AuPb3 [I-42m], r2SCAN structure | r2SCAN + spin-orbit coupling | mean Fermi velocity: 5.12 ×10⁵ m/s
BiSnK2 [Pbcm], r2SCAN cell and atomic positions, with b > a > c | r2SCAN (remark: without dispersion, so weakly bound layers or chains may lie too far apart) | mean Fermi velocity: 7.92 ×10⁵ m/s
LaAuSb2 [P4/nmm], r2SCAN structure | HSE06 (remark: without dispersion, so weakly bound layers or chains may lie too far apart) | mean Fermi velocity: 12.0 ×10⁵ m/s
SrHg3 [P63/mmc], r2SCAN structure | r2SCAN | mean Fermi velocity: 7.96 ×10⁵ m/s
Cd2SrGe2 [I4/mmm], r2SCAN lattice parameters and atomic positions | PBEsol | mean Fermi velocity: 6.61 ×10⁵ m/s
Rh2YSi [P6_3/mmc], r2SCAN lattice parameters and atomic positions | PBEsol | mean Fermi velocity: 4.79 ×10⁵ m/s
Au3K2 [Immm], r2SCAN-optimized geometry with lattice parameters a < b < c | r2SCAN + spin-orbit coupling | mean Fermi velocity: 9.77 ×10⁵ m/s
Au4Ca3 [R-3], r2SCAN lattice parameters and atomic positions | LAK | mean Fermi velocity: 5.88 ×10⁵ m/s
NiAs-type CuSn [P63/mmc], r2SCAN structure | r2SCAN | mean Fermi velocity: 12.8 ×10⁵ m/s
Ta3Ca2Na2O10 [I4/mmm], r2SCAN lattice parameters and atomic positions | PBEsol | mean Fermi velocity: 6.27 ×10⁵ m/s
CdPdCa [Pnma], at the r2SCAN equilibrium geometry, lattice constants ordered b < a < c | r2SCAN | mean Fermi velocity: 7.18 ×10⁵ m/s
Sn7Os3 [Im-3m], r2SCAN lattice parameters and atomic positions | PBEsol | mean Fermi velocity: 3.29 ×10⁵ m/s
CdRuLa4 [F-43m], r2SCAN lattice parameters and atomic positions | PBEsol | mean Fermi velocity: 1.49 ×10⁵ m/s
InZr2C MAX phase [P6_3/mmc], r2SCAN lattice parameters and atomic positions | r2SCAN | mean Fermi velocity: 6.51 ×10⁵ m/s
Re7B3 [P6_3mc], r2SCAN lattice parameters and atomic positions | LAK | mean Fermi velocity: 3.29 ×10⁵ m/s
RhNbSi [Pnma], at the r2SCAN equilibrium geometry, lattice constants ordered b < a < c | HSE06 | mean Fermi velocity: 3.78 ×10⁵ m/s
Al5Mo [R-3c], r2SCAN structure | r2SCAN | mean Fermi velocity: 6.86 ×10⁵ m/s
cubic lanthanum dihydride, r2SCAN lattice parameters and atomic positions | LAK | mean Fermi velocity: 5.76 ×10⁵ m/s
Os2Lu [P6_3/mmc], r2SCAN lattice parameters and atomic positions | r2SCAN | mean Fermi velocity: 3.50 ×10⁵ m/s
Td-tantalum iridium telluride, r2SCAN-optimized geometry with lattice parameters a < b < c | PBEsol (remark: without dispersion, so weakly bound layers or chains may lie too far apart; its Fermi surface is small, so slight doping could change this greatly) | mean Fermi velocity: 2.48 ×10⁵ m/s
LaRu3B2 [P6/mmm], r2SCAN structure | r2SCAN | mean Fermi velocity: 4.48 ×10⁵ m/s
fluorite-type Ga2Au, r2SCAN lattice parameters and atomic positions | HSE06 | mean Fermi velocity: 14.1 ×10⁵ m/s
Al5La4Br2 [Cmmm], r2SCAN cell and atomic positions, with b > a > c | r2SCAN + spin-orbit coupling | mean Fermi velocity: 3.29 ×10⁵ m/s
Rh3Te2 [Cmcm], crystal structure from r2SCAN, cell edges a, c, b in order of increasing length | PBEsol | mean Fermi velocity: 4.30 ×10⁵ m/s